{"compound": "adsorbate-free rutile-type TiO2(110)", "system": "ordered monolayer of the carboxylic acid C5H10O2 (R-COOH → RCOO* + H*, R = butyl, H* on a surface anion), areal density 2.61 nm⁻², 1-molecule supercell", "method": "rev-vdW-DF2", "remark": "not checked against measurements; sensitive to the slab's thickness", "reaction energy per molecule relative to the uncoated surface and gas-phase molecules (negative = favorable) [eV]": -2.08, "areal reaction energy ΔE/A (uncoated surface and gas as reference, ΔE < 0 favorable) [eV/nm²]": -5.4}
{"compound": "theta-TaN(0001) terminated by Ta", "system": "ordered monolayer of the carboxylic acid C9H18O2 (R-COOH → RCOO* + ½ H2, R = octyl), areal density 4.48 nm⁻², 1-molecule supercell", "method": "r2SCAN+rVV10 on rev-vdW-DF2 geometries", "remark": "not checked against measurements; the uncoated surface has a lower, rebuilt form; a carboxylate has bent over, and binds through its carbon too", "reaction energy per molecule relative to the uncoated surface and gas-phase molecules (negative = favorable) [eV]": -3.96}